DFT results

SrCrF4 (space group I4/mcm), neutral Sr interstitial, calculated in a cell of 24 atoms by PBEsol+DMFT → maximum dynamically screened moment of a d shell in the paramagnetic state 4.923 Bohr magnetons, maximum short-time (τ = 0) d-shell moment 4.931 Bohr magnetons